DFT results

When CuAuAl2O4 [P-6m2] is calculated with DFT (r2SCAN), the largest electro-optic tensor element r$_{ij}$ is 0.02 pm/V, the maximum n³r is 0.36 pm/V and the max. EO figure of merit n³r/ε$_r$ (ε$_r$ parallel to the field) is 0.03 pm/V.

When Y$_3$SbO$_7$ [#2] (at 300 K) is calculated with DFT (r2SCAN), the 50% thermal conductivity accumulation frequency at 100 nm grain size is 72 cm^-1 and the 90% thermal conductivity accumulation frequency at 100 nm grain size is 275 cm^-1.